First-principles data

According to LDA, PtTiNb2S8 in P3m1, No. 156 has a volume of 18 Å³/atom.

At the rMS-RPBEl level, NbSe in P63/mmc, No. 194 shows an energy of formation of -0.5 eV/atom.

At the HSE06 level, ZrNb2WP4 in Pmm2 shows a density of states within about 0.2 eV of the Fermi level of 0.240 states/eV per atom.

At the r2SCAN level, Co2FePd5 in I4/mmm, No. 139 shows a calculated band gap of 0.0 eV.

According to LDA, Si3As4 in Fd-3m has an energy of formation of 0.1 eV/atom.

According to r²SCAN+SOC, V3Rh5 in Amm2, No. 38 has a calculated band gap of 0.0 eV.

According to PBEsol, Ba2LaRuO6 in R-3 (-1% uniaxial strain along [11-20]) (remark: not the ground state) has a lowest optical phonon at the zone centre (negative if imaginary) of 52.92 cm⁻¹.

According to HSE06, SnWS2Te2 in P3m1, No. 156 (remark: doubtful) has a density of states within about 0.2 eV of the Fermi level of 0.200 states/eV per atom.

According to PBEsol, Ba2AgAuO4 in C2/m, No. 12 (at the lattice parameters of Sr2AgAuO4) has a lowest optical phonon at the zone centre (negative if imaginary) of 27.87 cm⁻¹, a mean electronic relative permittivity of 6.240 and a long-wavelength refractive index (mean over directions) of 2.498.

According to r2SCAN, BaSrSeTe in R3m, No. 160 has an energy of formation of -2.2 eV/atom.

At the OFR2 level, NiCu2 in P-3m1, No. 164 (under uniaxial strain of +2.25% in the [11-20] direction) shows a volume of 11 Å³/atom.

According to PBEsol, Ca2HfOS3 in Immm has a calculated band gap of 1.3 eV.

According to PBEsol, Zn4AsPN6 in Cm (-1% biaxial strain in the (010) plane) has a static permittivity of 11.

At the PBEsol level, Ca2AlAsO6 in Fm-3m, No. 225 shows a shear modulus (Hill average) of 130.0 GPa, a Young's modulus (Hill average) of 316.9 GPa, an elastic constant C11 of 330.7 GPa, an elastic constant C12 of 116.3 GPa and an elastic constant C44 of 147.9 GPa.

According to PBEsol, SrMnF6 in R-3m, No. 166 has a shear modulus (Hill average) of 21.99 GPa, a Young's modulus (Hill average) of 59.03 GPa, an elastic constant C11 of 80.56 GPa, an elastic constant C12 of 54.00 GPa, an elastic constant C13 of 39.76 GPa and an elastic constant C33 of 139.9 GPa.

At the MS2 level, Cd2MnI6 in P-31m, No. 162 shows a largest spin moment on one atom of 4.479 μB.